Task: estimate the DD-PBE0 on HSE06 geometries result for the Be$_{Ga}$–Mn$_{Ga}$ pair in wurtzite gallium nitride (charge -1, spin 2, about Cs symmetry, nucleus: Ga with 4 N at 1.92 to 1.96 Å, 3.23 Å from the atom with the most spin, mean of 2 alike).
Answer: ⁶⁹Ga quadrupolar coupling constant C$_{Q}$ -5.74 MHz and integrated spin magnetization in the atom's Voronoi volume 0.009 electrons